formula & theory & remark & result \\
\hline
Al$_{0.9}$Tm$_{0.1}$O$_{1.5}$ in contact with GaN & dielectric-dependent PBE0 & a learned potential made the glass; 4f levels left out & theoretical insulator bandgap E$_{g}$ 6.974 eV \\
Ge(111)/SrGe interface & r2SCAN with HSE06 band edges & - & n-type Schottky barrier 0.74 eV; p-type Schottky barrier -0.09 eV \\
ZrN(110) covered by Pd(001) & r2SCAN+rVV10 & this method failed its lab check & ideal work of separation (W$_{sep}$) 3.97 J m⁻²; metal–substrate work of adhesion W$_{a}$ (not exceeding 2σ_metal) 3.97 J m⁻²; contact angle θ 27 degrees \\
HfZrSe$_{4}$ in bilayer form & r2SCAN+rVV10 & this method failed a lab check: work of separation & interfacial work of separation 0.287 J m⁻² \\